DFT results

Pt3Ga7 [Im-3m]; r²SCAN; rms displacement along one axis at 298 K (Pt): 0.073 Å; rms displacement along one axis at 298 K (Ga): 0.096 Å
CrGeNbO6 [P42nm]; r²SCAN+U; rms displacement along one axis at 298 K (Cr): 0.053 Å; rms displacement along one axis at 298 K (Ge): 0.056 Å; rms displacement along one axis at 298 K (Nb): 0.057 Å; rms displacement along one axis at 298 K (O): 0.068 Å
SrAl2(PO4)2F2 [P212121]; r²SCAN; rms displacement along one axis at 298 K (Sr): 0.107 Å; rms displacement along one axis at 298 K (Al): 0.063 Å; rms displacement along one axis at 298 K (P): 0.059 Å; rms displacement along one axis at 298 K (O): 0.080 Å; rms displacement along one axis at 298 K (F): 0.086 Å
NaMnAs [P4/nmm]; r²SCAN; rms displacement along one axis at 298 K (Na): 0.136 Å; rms displacement along one axis at 298 K (Mn): 0.095 Å; rms displacement along one axis at 298 K (As): 0.093 Å
LaPt [Cmcm]; r²SCAN; rms displacement along one axis at 298 K (La): 0.100 Å; rms displacement along one axis at 298 K (Pt): 0.106 Å
Cs6OCl4 [R-3c]; r²SCAN+rVV10; rms displacement along one axis at 298 K (Cs): 0.167 Å; rms displacement along one axis at 298 K (O): 0.150 Å; rms displacement along one axis at 298 K (Cl): 0.186 Å
Sr3Bi2Se6 [R-3m]; r²SCAN+rVV10; rms displacement along one axis at 298 K (Sr): 0.096 Å; rms displacement along one axis at 298 K (Bi): 0.117 Å; rms displacement along one axis at 298 K (Se): 0.101 Å
BaZnAsF [P4/nmm]; r²SCAN; rms displacement along one axis at 298 K (Ba): 0.095 Å; rms displacement along one axis at 298 K (Zn): 0.110 Å; rms displacement along one axis at 298 K (As): 0.094 Å; rms displacement along one axis at 298 K (F): 0.110 Å
Zn4OS3 [P-43m]; r²SCAN; rms displacement along one axis at 298 K (Zn): 0.100 Å; rms displacement along one axis at 298 K (O): 0.088 Å; rms displacement along one axis at 298 K (S): 0.089 Å
Sc2(CN2)3 [R-3c]; r²SCAN; rms displacement along one axis at 298 K (Sc): 0.084 Å; rms displacement along one axis at 298 K (C): 0.094 Å; rms displacement along one axis at 298 K (N): 0.108 Å
NaHF2 [Pnnm]; r²SCAN; rms displacement along one axis at 298 K (Na): 0.134 Å; rms displacement along one axis at 298 K (H): 0.167 Å; rms displacement along one axis at 298 K (F): 0.142 Å
Na2Al(OH)4Cl [P4/nmm]; r²SCAN; rms displacement along one axis at 298 K (Na): 0.136 Å; rms displacement along one axis at 298 K (Al): 0.102 Å; rms displacement along one axis at 298 K (O): 0.123 Å; rms displacement along one axis at 298 K (H): 0.187 Å; rms displacement along one axis at 298 K (Cl): 0.132 Å
BaSrCa2Sb2O [I4mm]; r²SCAN+rVV10; rms displacement along one axis at 298 K (Ba): 0.098 Å; rms displacement along one axis at 298 K (Sr): 0.101 Å; rms displacement along one axis at 298 K (Ca): 0.094 Å; rms displacement along one axis at 298 K (Sb): 0.091 Å; rms displacement along one axis at 298 K (O): 0.099 Å
olivine-type CaMgGeO4; r²SCAN; rms displacement along one axis at 298 K (Ca): 0.077 Å; rms displacement along one axis at 298 K (Mg): 0.079 Å; rms displacement along one axis at 298 K (Ge): 0.068 Å; rms displacement along one axis at 298 K (O): 0.081 Å
Ho(OH)3 [P63/m]; r²SCAN; rms displacement along one axis at 298 K (Ho): 0.075 Å; rms displacement along one axis at 298 K (O): 0.094 Å; rms displacement along one axis at 298 K (H): 0.184 Å
Cr2VS4 [C2/m]; r²SCAN; rms displacement along one axis at 298 K (Cr): 0.073 Å; rms displacement along one axis at 298 K (V): 0.075 Å; rms displacement along one axis at 298 K (S): 0.075 Å
Ba6O5F [C2/m]; r²SCAN; rms displacement along one axis at 298 K (Ba): 0.093 Å; rms displacement along one axis at 298 K (O): 0.112 Å; rms displacement along one axis at 298 K (F): 0.121 Å
SnNb2O6 [C2/c]; r²SCAN; rms displacement along one axis at 298 K (Sn): 0.099 Å; rms displacement along one axis at 298 K (Nb): 0.063 Å; rms displacement along one axis at 298 K (O): 0.085 Å
ZnN4H8Cl2 [C2/m]; r²SCAN+rVV10; rms displacement along one axis at 298 K (Zn): 0.130 Å; rms displacement along one axis at 298 K (N): 0.125 Å; rms displacement along one axis at 298 K (H): 0.194 Å; rms displacement along one axis at 298 K (Cl): 0.129 Å
SrLaMo2O8 [I-4]; r²SCAN+U; rms displacement along one axis at 298 K (Sr): 0.085 Å; rms displacement along one axis at 298 K (La): 0.078 Å; rms displacement along one axis at 298 K (Mo): 0.083 Å; rms displacement along one axis at 298 K (O): 0.104 Å
Cs2(N3)Br [P4/mbm]; r²SCAN+rVV10; rms displacement along one axis at 298 K (Cs): 0.156 Å; rms displacement along one axis at 298 K (N): 0.164 Å; rms displacement along one axis at 298 K (Br): 0.160 Å
CaBe2Ge2-type UCo2P2; r²SCAN; rms displacement along one axis at 298 K (U): 0.060 Å; rms displacement along one axis at 298 K (Co): 0.064 Å; rms displacement along one axis at 298 K (P): 0.066 Å
Ba3TlBr [P21/m]; r²SCAN+rVV10; rms displacement along one axis at 298 K (Ba): 0.155 Å; rms displacement along one axis at 298 K (Tl): 0.156 Å; rms displacement along one axis at 298 K (Br): 0.153 Å
MgScGaO4 [Imma]; r²SCAN; rms displacement along one axis at 298 K (Mg): 0.070 Å; rms displacement along one axis at 298 K (Sc): 0.062 Å; rms displacement along one axis at 298 K (Ga): 0.060 Å; rms displacement along one axis at 298 K (O): 0.068 Å